[LDA] ZnPtRhSc (F-43m, No. 216), (110) slab, 6.6 Å film (remark: doubtful: it includes the strain energy of another functional's geometry): E_surf = 2.02 J/m^2
[PBEsol] Pb5SSe2Te2 (C2/m, No. 12), (010) slab, 8.8 Å film: E_surf = 0.33 J/m^2